First-principles data

With r²SCAN-D4//ωB97X-D3(BJ), we obtain for dissociative electron attachment to gas-phase PtO producing Pt⁻ and O (remark: not checked against measurements; includes a large, rough spin-orbit shift) a thermodynamic threshold (T = 0 K) of 2.54 eV.

With r²SCAN on r²SCAN+rVV10 geometries, we obtain for a free-standing (100) film of 8 cation layers cut from anatase (I41/amd) TiO2 (2×1 cell, with 10 H2O taken up on each face per 72 Å² cell) (remark: the same calculation in r2SCAN+rVV10 missed its lab check) a γ<sub>surf</sub> (mean of both faces, relative to the crystal and free H2O at 0 K) of -0.9 J m⁻² and a ΔE<sub>ads</sub> per H<sub>2</sub>O vs. the bare slab (exothermic if negative) of -0.768 eV.